DFT results

tetragonal CoNi4 (space group I4/mmm) by DFT (LDA) → volume 10.0 Å3/atom
Pd2CuAl (space group Fm-3m) by SevenNet-l3i5 (machine-learned potential) → volume 14.0 Å3/atom